Computed values

M11-L predicts that AgNCO (space group Cmcm, No. 63) (+1% (100) biaxial strain) has a calculated minimum direct band gap of 2.731 eV.

DFT-HSE06 predicts that ScGa2N3 (space group Imm2, No. 44) (using the ScIn2N3 cell parameters) has a calculated minimum direct band gap of 2.438 eV.